Within r2SCAN+rVV10, the reaction N-H* + MgCp2 → N-Mg(C5H5)* + CpH (first ligand exchange) on TiN(111) with a full monolayer of NH in the next-layer N positions (0.93 nm² cell) is found to have a length of the newly formed Mg-N bond in the product of 2.07 angstrom.